Calculated properties

compound; space group; method; formation energy referenced to the P42/mnm phases of TiO2 and HfO2 [meV atom⁻¹]
orthorhombic Hf3TiO8; Immm; r2SCAN+D3(BJ); 20.68
orthorhombic HfTi3O8; Immm; hybrid DFT (HSE06); 21.76
tetragonal HfTiO4; I4_1md; DFT-LDA; 19.89